First-principles data

Within mTASK, CsCuBr2 (P4/nmm) is found to have a mean electron effective mass of 0.46 m_e.

Within HSE06, Mg2Pt9Au (P4/mmm) is found to have a bulk modulus of 216 GPa.